DFT results

- the gas-phase protolysis Pt(NH2)Cl(CO)2 + NH3 → Pt(NH2)2(CO)2 + HCl: collision-limit rate theory on ωB97M-V//ωB97X-D3(BJ) (remark: this method missed its lab check on rates; no saddle was found, and the real rate may be far lower) log10 of an upper bound on the reaction probability per collision (100 °C, high-pressure limit) -13.6, log10 of an upper bound on the reaction probability per collision (200 °C, high-pressure limit) -10.8, log10 of an upper bound on the reaction probability per collision (300 °C, high-pressure limit) -9.0, log10 of an upper bound on the reaction probability per collision (400 °C, high-pressure limit) -7.7
- gas-phase ligand exchange NiCl2 + CH3CH(CH3)OH → Ni(CH3CH(CH3)O)Cl + HCl: collision-limit rate theory on ωB97M-V//ωB97X-D3(BJ) (remark: this method missed its lab check on rates; no saddle was found, and the real rate may be far lower) log10 of an upper bound on the reaction probability per collision (100 °C, high-pressure limit) -7.4, log10 of an upper bound on the reaction probability per collision (200 °C, high-pressure limit) -5.8, log10 of an upper bound on the reaction probability per collision (300 °C, high-pressure limit) -4.8, log10 of an upper bound on the reaction probability per collision (400 °C, high-pressure limit) -4.1
- gas-phase protolysis Co(tmeda)Cl2 + (CH3)2NNH2 → Co(CH3N(CH3)NH)(tmeda)Cl + HCl, tmeda: tetramethylethylenediamine: collision-limit rate theory on ωB97M-V//ωB97X-D3(BJ) (remark: this method missed its lab check on rates; no saddle was found, and the real rate may be far lower) log10 of an upper bound on the reaction probability per collision (100 °C, high-pressure limit) -17.8, log10 of an upper bound on the reaction probability per collision (200 °C, high-pressure limit) -14.4, log10 of an upper bound on the reaction probability per collision (300 °C, high-pressure limit) -12.3, log10 of an upper bound on the reaction probability per collision (400 °C, high-pressure limit) -10.7
- gas-phase ligand-exchange reaction WOF4 + AlI3 → WOF3I + AlFI2: collision-limit rate theory on ωB97M-V//ωB97X-D3(BJ) (remark: not checked against measurements; no saddle was found, and the real rate may be far lower) log10 of an upper bound on the reaction probability per collision (100 °C, high-pressure limit) -0.2, log10 of an upper bound on the reaction probability per collision (200 °C, high-pressure limit) -0.1, log10 of an upper bound on the reaction probability per collision (300 °C, high-pressure limit) -0.1, log10 of an upper bound on the reaction probability per collision (400 °C, high-pressure limit) -0.1